DFT results

With transition-state theory on rev-vdW-DF2//r2SCAN+rVV10, we obtain for MoCl5 adsorbed on a full inhibitor layer of trimethoxy(phenyl)silane (bound by SiPh(OMe)3 → SiC8H11O2* + CH3O*; 1.1 per nm²) on bare (100) face of TiN (cell footprint 1.78 nm², gas pressure set to 10 Pa) (remark: not checked against measurements; its electronic state is in doubt; with estimated vibrations) a log10 of the equilibrium fractional coverage by the intact molecule, ignoring reactions (400 °C) of 0.0. Calculations on tetrakis(dimethylamido)hafnium adsorbed on a full inhibitor layer of acetic acid (bound by AcOH + OH* → C2H3O2* + H2O; 4.1 per nm²), less one molecule per cell, on a-TiO2 (4.1 OH/nm²) (cell footprint 1.46 nm², gas pressure set to 10 Pa) with transition-state theory on r2SCAN+rVV10 (remark: not checked against measurements; one patch of a glass that a learned potential made; with estimated vibrations) yield a log10 of the equilibrium fractional coverage by the intact molecule, ignoring reactions (250 °C) of -9.7.